First-principles data

We ran r2SCAN meta-GGA on the (100) surface of Fe2Co2Ni [I4mm] (7.4 Å film) and found that its net magnetization is 2.06 μ_B/atom.
When a (010)-oriented BaNiF$_{4}$ surface [Cmc2$_{1}$, #36] (14.4 Å slab) is calculated with r2SCAN meta-GGA, the maximum site-projected spin moment is 1.770 Bohr magnetons.
When O replacing N in Ti$_{3}$ZnN [P6$_{3}$/mmc, #194] (1 in every 6 substituted) is calculated with DFT (PBEsol), the substitution energy is -1.53 eV.
When Ga$_{2}$SeTe$_{2}$ [Cc, #9] is calculated with DFT (PBEsol), the reciprocal of the direction-averaged inverse hole effective mass is 0.329 m_0, the isotropic shear modulus μ (Hill approximation) is 18.04 GPa, the aggregate Young's modulus Y (VRH) is 44.25 GPa, the ν$_{VRH}$ is 0.226 and the polycrystalline P-wave velocity is 3.064 km/s.
When Pt$_{3}$Pd [P6$_{3}$/mmc, #194] is calculated with r²SCAN+D3(BJ)-ATM, the formation energy from the elements is 0.03 eV atom⁻¹.
When V$_{4}$AuAlC$_{2}$ [P-6m2, #187] is calculated with PET-MAD-S 1.6 (machine-learned potential), the lowest optical-branch frequency at the BZ center (negative for an imaginary mode) is 81.09 cm^-1.
When Sn at the Fe position in LiFeW₂O₈ [C2/c] (1 in 4) is calculated with r²SCAN+rVV10 (remark: not the ground state; doubtful: it includes the strain energy of another functional's geometry), the substitution energy is -0.35 eV.
We ran HISS+SOC on GaAl2Sb3 [Cc] and found that its calculated smallest valence-to-conduction band gap at the same k-point is 1.595 eV.